Calculated properties

amorphous InGaZnO4 (cooled at 270 K/ps), O atom (of a hydroxyl; neighbours Zn at 1.86 Å (which has 3 O), Zn at 1.96 Å (5 O); H at 0.983 Å; 0.98 Å from the defect) at interstitial H (charge +1; as a hydroxyl; nearest metals Zn at 2.3 Å, Zn at 2.4 Å, Ga at 2.5 Å, Ga at 2.8 Å and In at 3.2 Å), 1 eV broadening, energy scale calibrated to ZnO's measured peak by LAK with a full core hole on r²SCAN geometries (remark: such values missed their lab check; a learned potential made the glass) → O K-edge onset energy (σ = 0.25 Mb) 533.11 eV, O K-edge XAS centroid (528–548 eV) 539.49 eV, 1st peak energy in O K-XANES (of 2 peaks) 536.9 eV, energy of the 2nd of 2 peaks in the O K-edge XANES 539.9 eV
a-InGaZnO (In:Ga:Zn = 5:1:6), O atom (of a hydroxyl; neighbours Zn at 2.10 Å (which has 4 O), In at 2.28 Å (5 O), In at 2.36 Å (6 O); H at 0.998 Å; 1.0 Å from the defect) at interstitial H (charge +1; as a hydroxyl; nearest metals Zn at 2.5 Å, In at 2.6 Å, In at 2.7 Å, In at 3.1 Å and Ga at 3.2 Å), broadened by 1 eV, energy scale aligned to the experimental peak of ZnO by LAK with a full core hole on r²SCAN geometries (remark: such values missed their lab check; a learned potential made the glass) → O K-edge onset energy (σ = 0.25 Mb) 532.82 eV, O K-edge XAS centroid (528–548 eV) 539.34 eV, 1st peak energy in O K-XANES (of 2 peaks) 534.4 eV, energy of the 2nd of 2 peaks in the O K-edge XANES 538.5 eV
a-InGaZnO (In:Ga:Zn = 2:1:2), O atom (neighbours Zn at 1.96 Å (which has 4 O), Zn at 2.06 Å (5 O), In at 2.11 Å (4 O), In at 2.17 Å (6 O)), quenched structure 1, no defects, broadening of 1 eV, energy axis shifted so the ZnO peak matches experiment by r²SCAN with a full core hole (remark: such values missed their lab check; a learned potential made the glass) → O K-edge onset energy (σ = 0.25 Mb) 532.15 eV, O K-edge XAS centroid (528–548 eV) 538.09 eV, 1st peak energy in O K-XANES (of 2 peaks) 535.1 eV, energy of the 2nd of 2 peaks in the O K-edge XANES 540.1 eV
amorphous InGaO_x (In/Ga = 1/1), O atom (of a hydroxyl; neighbours Ga at 2.04 Å (which has 5 O), In at 2.09 Å (6 O); H at 0.982 Å; 0.98 Å from the defect) at interstitial H (charge +1; as a hydroxyl; nearest metals In at 2.7 Å, Ga at 2.7 Å, In at 2.7 Å, Ga at 2.8 Å and In at 2.9 Å), broadened by 1 eV, energy scale aligned to the experimental peak of ZnO by LAK with a full core hole on r²SCAN geometries (remark: such values missed their lab check; a learned potential made the glass; includes a lasting rearrangement of the glass) → O K-edge onset energy (σ = 0.25 Mb) 533.12 eV, O K-edge XAS centroid (528–548 eV) 539.72 eV, 1st peak energy in O K-XANES (of 2 peaks) 537.0 eV, energy of the 2nd of 2 peaks in the O K-edge XANES 539.0 eV
a-InGaZnO (In:Ga:Zn = 5:1:3), O atom (of a hydroxyl; neighbours Ga at 1.92 Å (which has 4 O), Zn at 2.04 Å (4 O), In at 2.47 Å (6 O); H at 1.002 Å; 1.0 Å from the defect) at interstitial H (charge +1; as a hydroxyl; nearest metals Zn at 2.2 Å, Ga at 2.4 Å, In at 2.5 Å, In at 2.8 Å and In at 2.9 Å), broadened by 1 eV, energy scale aligned to the experimental peak of ZnO by LAK with a full core hole on r²SCAN geometries (remark: such values missed their lab check; a learned potential made the glass) → O K-edge onset energy (σ = 0.25 Mb) 533.94 eV, O K-edge XAS centroid (528–548 eV) 539.54 eV, O K-edge absorption peak energy (single peak) 537.8 eV
a-InGaZnO (In:Ga:Zn = 1:3:6), O atom (of a hydroxyl; neighbours Zn at 2.08 Å (which has 5 O), Zn at 2.15 Å (5 O), In at 2.32 Å (6 O); H at 0.966 Å; 0.97 Å from the defect) at interstitial H (charge +1; as a hydroxyl; nearest metals Zn at 2.5 Å, Zn at 2.5 Å, Zn at 2.5 Å, In at 2.6 Å and Zn at 3.1 Å), broadened by 1 eV, energy scale aligned to the experimental peak of ZnO by LAK with a full core hole on r²SCAN geometries (remark: such values missed their lab check; a learned potential made the glass) → O K-edge onset energy (σ = 0.25 Mb) 533.18 eV, O K-edge XAS centroid (528–548 eV) 539.46 eV, 1st peak energy in O K-XANES (of 3 peaks) 534.8 eV, energy of the 2nd of 3 peaks in the O K-edge XANES 539.8 eV, photon energy at the 3rd of 3 O K-edge absorption maxima 544.5 eV
amorphous In-Ga-Zn oxide (In:Ga:Zn = 1:3:2), O atom (neighbours Zn at 1.95 Å (which has 4 O), Zn at 2.04 Å (4 O), In at 2.10 Å (5 O), In at 2.14 Å (6 O)), defect-free, quenched sample 2, 1 eV broadening, energy scale calibrated to ZnO's measured peak by LAK with a full core hole on r²SCAN geometries (remark: such values missed their lab check; a learned potential made the glass) → O K-edge onset energy (σ = 0.25 Mb) 531.89 eV, O K-edge XAS centroid (528–548 eV) 538.78 eV, 1st peak energy in O K-XANES (of 4 peaks) 533.6 eV, energy of the 2nd of 4 peaks in the O K-edge XANES 536.6 eV, photon energy at the 3rd of 4 O K-edge absorption maxima 540.8 eV, energy position of peak 4 of 4 in the O K-edge X-ray absorption near-edge structure 544.6 eV